DFT results

Task: estimate the r²SCAN result for Si2GeO6 (space group C222).
Answer: electron effective mass m* 0.54 m0

Q: What does GGA-PBEsol give for SnGe2Si (space group I212121)?
A: The cell volume per atom is 24.7 Å^3/atom.

Q: What does PBE+D3(BJ) give for a sheet of CdCl4Zn (space group P2/m) (1 layer)?
A: The ionisation energy is 7.83 eV.

Q: What does rev-vdW-DF2 give for a sheet of Fe2SeTe (space group P4mm) (2 layers)?
A: The average nearest-neighbor distance is 2.432 Å, the thickness t measured between outermost atomic centres is 9.655 Å and the mean interlayer d-spacing is 6.201 Å.